Compound; Symmetry; Case; Functional; Result
Pb3S2Se; I4/mmm; at 1 GPa; MACE-MPA-0 (machine-learned potential); atomic volume 27.7 Å3/atom
Cu3AgIn; Cm, No. 8; at 10 GPa; DFT (PBEsol); lowest Γ-point phonon frequency excluding acoustic modes (imaginary reported as negative) 111.4 cm^-1
CdTiWO6; P312; -; B3LYP; "calculated direct band gap 4.487 eV; shear modulus (VRH average) 49.24 GPa; aggregate Young's modulus Y (VRH) 130.5 GPa; elastic stiffness c11 278.4 GPa; elastic stiffness c12 142.3 GPa; elastic stiffness c13 66.17 GPa"
YSc2AlN4; R-3m, No. 166; -; r²SCAN+D3(BJ)-ATM; atomic volume 11.3 Å3/atom